First-principles data

Task: estimate the RPBE result for an unsaturated bond on a Ge atom bonded to three other Ge atoms, close to the interface of HfO₂ on Ge(001) (0.7 Å into the Ge from interface 2, the lower (001) face of Ge against HfO2, total charge 0, reaction: Ge• + HF → Ge-F + H) (remark: one path at one site in one model; the released atom ends up bonded, not free; not checked against measurements).
Answer: initial-state energy on the reaction path, measured from the bare neutral dangling bond and isolated HF -0.28 eV and energy at the top of the minimum-energy path relative to the unreacted neutral dangling bond and isolated HF -0.28 eV